[r2SCAN meta-GGA] Al2InAu4La (#166): states at the Fermi level per eV per atom of its element (La 5d) = 0.52, states at the Fermi level per eV per atom of its element (La 4f) = 0.080, states at the Fermi level per eV per atom of its element (Au 5d) = 0.063, states at the Fermi level per eV per atom of its element (In 5s) = 0.057, states at the Fermi level per eV per atom of its element (In 5p) = 0.33, states at the Fermi level per eV per atom of its element (Al 3p) = 0.36
[r2SCAN meta-GGA] Hf2Ti4Au3C3 (C2/c): states at the Fermi level per eV per atom of its element (Hf 5d) = 0.67, states at the Fermi level per eV per atom of its element (Ti 3d) = 0.94, states at the Fermi level per eV per atom of its element (Au 5d) = 0.15, states at the Fermi level per eV per atom of its element (C 2p) = 0.095